First-principles data

According to r2SCAN+rVV10, orthorhombic RePOCl8 (Pnma, No. 62) has a closest P–O contact distance of 1.49 Å, a closest P–Cl contact distance of 1.96 Å, a closest Re–O contact distance of 2.12 Å and a closest Re–Cl contact distance of 2.22 Å.
According to r²SCAN, monoclinic La3O3(PO4) (C2/m, No. 12) has a closest P–O contact distance of 1.53 Å and a closest La–O contact distance of 2.33 Å.
At the r²SCAN level, tetragonal Zr8Zn (I4/mmm, No. 139) shows a closest Zr–Zn contact distance of 3.10 Å and a nearest-neighbour spacing d(Zr–Zr) of 3.12 Å.
According to r²SCAN, orthorhombic YAgS2 (Pnma, No. 62) has a closest Ag–S contact distance of 2.49 Å and a closest Y–S contact distance of 2.71 Å.
At the r²SCAN level, orthorhombic YMg4Pt (Pmma, No. 51) shows a closest Mg–Pt contact distance of 2.65 Å and a closest Y–Pt contact distance of 2.84 Å.
At the r2SCAN+rVV10 level, Bi3Se3S (P21/m) shows a closest Bi–Se contact distance of 2.69 Å and a closest Bi–S contact distance of 2.85 Å.
According to r²SCAN, V6PdGe (Pm-3) has a nearest-neighbour spacing d(V–V) of 2.39 Å, a closest V–Ge contact distance of 2.68 Å and a closest V–Pd contact distance of 2.68 Å.
At the r²SCAN level, orthorhombic BaNi2S3 (Cmcm, No. 63) shows a closest Ni–S contact distance of 2.20 Å and a closest Ba–S contact distance of 3.25 Å.
According to r2SCAN+rVV10, monoclinic CsCePdS3 (P2_1/m, No. 11) has a closest Pd–S contact distance of 2.36 Å, a closest Ce–S contact distance of 2.70 Å and a closest Cs–S contact distance of 3.54 Å.
According to r2SCAN+rVV10, monoclinic CoV2S6 (C2/m, No. 12) has a closest Co–S contact distance of 2.18 Å and a closest V–S contact distance of 2.36 Å.
At the r²SCAN level, tetragonal YZrCu4 (P4/mmm, No. 123) shows a nearest-neighbour spacing d(Cu–Cu) of 2.65 Å, a closest Zr–Cu contact distance of 2.66 Å and a closest Y–Cu contact distance of 2.86 Å.
At the r2SCAN+rVV10 level, trigonal BiMgInCl6 (P-31c, No. 163) shows a closest Mg–Cl contact distance of 2.51 Å, a closest Bi–Cl contact distance of 2.72 Å and a closest In–Cl contact distance of 3.13 Å.
According to r²SCAN, C14 Laves phase ScTc2 (P6_3/mmc, No. 194) has a nearest-neighbour spacing d(Tc–Tc) of 2.52 Å and a closest Sc–Tc contact distance of 3.05 Å.
At the r2SCAN+rVV10 level, monoclinic Y4GeSbSe2 (P2/m, No. 10) shows a closest Y–Ge contact distance of 2.87 Å, a closest Y–Se contact distance of 2.92 Å and a closest Y–Sb contact distance of 2.99 Å.
According to r²SCAN, orthorhombic Y3Ag4Ge4 (Immm, No. 71) has a closest Ag–Ge contact distance of 2.59 Å and a closest Y–Ge contact distance of 3.11 Å.
According to r²SCAN, Rb3AlF6 (C2/m) has a closest Al–F contact distance of 1.82 Å and a closest Rb–F contact distance of 2.67 Å.
According to r²SCAN, hexagonal Ba2Ca12Ga7 (P-6, No. 174) has a closest Ca–Ga contact distance of 3.07 Å and a closest Ba–Ga contact distance of 3.84 Å.
According to r²SCAN, orthorhombic K2Hf2O5 (Pnna, No. 52) has a closest Hf–O contact distance of 2.01 Å and a closest K–O contact distance of 2.55 Å.
According to r²SCAN, tetragonal La2Pd4ZnAs3 (P-4m2, No. 115) has a closest Pd–As contact distance of 2.47 Å, a closest Pd–Zn contact distance of 2.51 Å and a closest La–As contact distance of 3.27 Å.
According to r2SCAN+rVV10, tetragonal Ba7SnBi2O2 (I4/mmm, No. 139) has a closest Ba–O contact distance of 2.68 Å, a closest Ba–Bi contact distance of 3.55 Å and a closest Ba–Sn contact distance of 3.79 Å.
At the r2SCAN+rVV10 level, hexagonal Ca6PtAs2 (P-62m, No. 189) shows a closest Ca–As contact distance of 2.98 Å and a closest Ca–Pt contact distance of 2.98 Å.
According to r²SCAN, cubic Mg2PdAg (Fm-3m, No. 225) has a closest Mg–Ag contact distance of 2.79 Å and a closest Mg–Pd contact distance of 2.79 Å.
According to r2SCAN+rVV10, hexagonal Er6MnTe2 (P-62m, No. 189) has a closest Er–Mn contact distance of 2.82 Å and a closest Er–Te contact distance of 3.16 Å.
At the r²SCAN level, trigonal Rb3Sc(BO3)2 (P-3m1, No. 164) shows a closest B–O contact distance of 1.39 Å, a closest Sc–O contact distance of 2.15 Å and a closest Rb–O contact distance of 2.79 Å.